Calculated properties

tetragonal LuPt2Al2 (P4/nmm), -2% uniaxial strain along [110]
functional: SG4
mean atomic volume: 17 Å³/atom